{"compound": "CaBr2", "space_group": "Pnnm", "system": "on the lattice of CaCl2", "method": "PET-OMAD-S (machine-learned potential)", "K_0 [GPa]": 47}